crystal & space group & functional & remark & enthalpy of mixing ΔH$_{mix}$ from the I$\bar{4}$ end members Cs$_{2}$CdGeO$_{4}$ and Cs$_{2}$CdGeS$_{4}$ [meV atom⁻¹] \\
\hline
Cs$_{2}$CdGeS$_{2}$O$_{2}$ & C2, no. 5 & MACE-MPA-0 (machine-learned potential) & doubtful: the cell and its end members may not have kept one structure & 64.71 \\
Cs2CdGeS3O & P1 & MACE-MPA-0 (machine-learned potential) & doubtful: the cell and its end members may not have kept one structure & 21.64 \\